Simulation summary

1. ZnO, Cr dopant on a Zn site, charge +2, spin 1, about C3v symmetry, nucleus: Zn with 4 O at 1.93 to 2.13 Å, 3.27 Å from the atom with the most spin, mean of 3 alike: r2SCAN on HSE06 geometries quadrupole coupling constant of ⁶⁷Zn 27.1 MHz, site spin magnetisation (Voronoi-cell integration) 0.004 electrons